formula	symmetry	functional	result
AuYO2	No. 166	r2SCAN shifted to the HSE06 gap	threshold energy for direct absorption of 1 per micrometer 3.61 eV; calculated E_onset − E_g 0.00 eV; threshold energy for direct absorption of 10 per micrometer 3.70 eV; linear absorption coefficient (direct transitions, 589 nm) 0.00 per μm; ideal PCE at 0.5 μm absorber thickness (direct transitions only) 0.8 %
Pr3NbO4Cl6	P63/m	r²SCAN	E(VB) − E(VB−1) 0.00 eV
C13H12N4O	No. 2	r2SCAN + SOC	spin splitting of the valence band 0.00 meV; linear-in-k valence-band spin-splitting parameter 0.00 eV Å; SOC-induced conduction-band spin splitting 0.00 meV; spin-splitting strength α in the conduction band 0.00 eV Å
ZnY5Se4	No. 87	r²SCAN	mean Bader charge on yttrium atoms 1.69 e; mean Bader charge on zinc atoms -2.12 e; mean Bader charge on selenium atoms -1.58 e
Al22GdO34	No. 2	r²SCAN	V_zz at the Gd nucleus -25.1 ×10²¹ V/m²; gadolinium electric field gradient (EFG) asymmetry parameter 0.23; Gd NQCC (absolute value) 771 MHz; highest nuclear quadrupole resonance frequency of gadolinium 389 MHz
NpAlO3	No. 167	r2SCAN+U	enthalpy of formation -3.5 eV per atom
Bi3Y8Sb3	No. 5	r2SCAN+rVV10	ħω_p 1.18 eV; square root of the mean-square Fermi velocity 1.80 ×10⁵ m/s; interconnect figure of merit ρλ 71.2 ×10⁻¹⁶ Ω m²; minimum plasma energy ħω_p 1.14 eV; maximum plasma energy ħω_p 1.25 eV; resistivity × MFP along the best axis 65.2 ×10⁻¹⁶ Ω m²
YMn4Fe8	I4/mmm	r²SCAN	ħω_p 2.05 eV; square root of the mean-square Fermi velocity 1.74 ×10⁵ m/s; interconnect figure of merit ρλ 21.7 ×10⁻¹⁶ Ω m²; minimum plasma energy ħω_p 1.28 eV; maximum plasma energy ħω_p 3.06 eV; resistivity × MFP along the best axis 10.4 ×10⁻¹⁶ Ω m²